Simulation summary

monoclinic ZrO₂, +1.6% biaxial strain in the (010) plane
functional: DFT-PBEsol
remark: doubtful
average electron effective mass: 2.90 m0

AgNaS [Cmcm]
functional: AM05
average electron effective mass: 0.41 m0

Zn₂TiSnO₆ [No. 146]
functional: mBJ
remark: doubtful
average electron effective mass: 1.56 m0

Ga₂AlPAs₂ [No. 44]
functional: DFT-PBE
average electron effective mass: 0.07 m0

ScSbSe₃, atomically thin sheet
functional: DFT-PBEsol
average electron effective mass: 0.19 m0

Ti3ZrO8 [P-4m2]
functional: DFT-PBE
average electron effective mass: 0.86 m0

Ti2Pt2GeSi [P-4m2]
functional: PW91
remark: doubtful
average electron effective mass: 0.57 m0

ordered Sr₀.₅Ca₀.₅SnO₃ [No. 121]
functional: vdW-DF-C09
average electron effective mass: 0.29 m0

ScNbS₄ [No. 82]
functional: PBE+D3(BJ)
average electron effective mass: 1.52 m0

TiSiO₄ [No. 216]
functional: BLYP
average electron effective mass: 3.86 m0

HfPtS4 [P2/m]
functional: r2SCAN+rVV10
average electron effective mass: 0.45 m0

ordered ZnS₀.₂₅Se₀.₅Te₀.₂₅ [No. 156]
functional: PBE+D3(BJ)
average electron effective mass: 0.11 m0

Ba3HfTi2O9 [Pmm2], +1.6% biaxial strain in the (001) plane
functional: LAK
average electron effective mass: 1.00 m0

Na₂SeO₃ [No. 150]
functional: DFT-PBEsol
average electron effective mass: 1.16 m0

ordered W₀.₂₅Mo₀.₇₅Te₂ [No. 25]
functional: rVV10
remark: doubtful
average electron effective mass: 0.53 m0

MnZn₄S₅ [No. 156]
functional: DFT-PBE
average electron effective mass: 2.46 m0

ordered Mg₀.₅Hg₁.₅GeSe₄ [No. 5]
functional: PBEsol+D3(BJ)
average electron effective mass: 0.06 m0

AsI₃ [No. 148], +1.6% uniaxial strain along [1-100]
functional: rev-vdW-DF2
average electron effective mass: 0.48 m0

θ-Al₂O₃ [No. 12], -1.6% biaxial strain in the (001) plane
functional: SCAN
average electron effective mass: 0.40 m0

Sr₂HfPbO₆ [No. 225], at 1.5 GPa
functional: optB88-vdW
average electron effective mass: 0.33 m0

Zn3STe2 [P3m1]
functional: GLLB-SC
average electron effective mass: 0.16 m0

ordered W₀.₂₅Mo₀.₇₅O₂ [No. 187]
functional: DFT-PBE
average electron effective mass: 0.64 m0

ordered Cd₀.₂₅Zn₀.₇₅Te [No. 8], -2.25% biaxial strain in the (001) plane
functional: WC
average electron effective mass: 0.08 m0

Ga4Al2P3Sb3 [Pmm2]
functional: DFT (LDA)
remark: doubtful: the gap is so narrow that the bands may be inverted
average electron effective mass: 0.15 m0